Formula; Symmetry; Method; Resistivity times mean free path along worst axis [×10⁻¹⁶ Ω m²]; Spin polarisation of current [%]
trigonal Br9 Cr2 Rb3 Sn1; P3̄m1; r²SCAN+U+rVV10; 161; 100